Calculated properties

Q: What does PBEsol give for Al substituting for Ga (site 3 of 3) in FeGa (space group R-3m) (1 in 13)?
A: The density of states within about 0.4 eV of the Fermi level is 0.753 states/eV per atom, the spin polarisation near the Fermi level is -29.79 %, the net spin moment of the cell is 22.42 μB and the largest spin moment on one atom is 2.051 μB.

Q: What does r2SCAN give for the (100) surface of SrRh2Al2 (space group P4/nmm) (6.5 Å film)?
A: The work function is 3.72 eV.

Task: estimate the r2SCAN result for a neutral Au vacancy in LaAu2Zn2 (space group I4/mmm) (25-atom cell).
Answer: density of states within about 0.4 eV of the Fermi level 0.544 states/eV per atom

Q: What does LDA give for the Na_{Ca} defect (next to 12 Au and 2 Ca) in intermetallic Ca2Au3Bi (space group P6/mmm) (1-in-12 replacement) (remark: doubtful: it includes the strain energy of another functional's geometry)?
A: The substitution energy is 2.11 eV.